Computed values

| Compound | Case | Functional | Remark | Result |
|---|---|---|---|---|
| bare W(110) | Cl atom (in AlCl2; bonded to Al, and to W of the surface) of the adsorbed product of the step AlCl3 → AlCl2* + Cl*, coverage 0.88 per nm² | r²SCAN+rVV10 | the product may have lower forms | Cl–Al bond length 2.31 Å; adsorbate–substrate bond distance d(Cl–W) 2.55 Å; vertical position with respect to the top non-H surface atom prior to adsorption 2.7 Å |
| clean (100) surface of germanium with p(2×2) ordering of buckled dimers | Cl atom (bonded to Al, and to Ge of the surface) of intact adsorbed AlMe2Cl, surface coverage 0.78 nm⁻² | r²SCAN+rVV10 | at best metastable, as a reacted form is lower | Cl–Al bond length 2.37 Å; adsorbate–substrate bond distance d(Cl–Ge) 2.42 Å; vertical position with respect to the top non-H surface atom prior to adsorption 1.5 Å |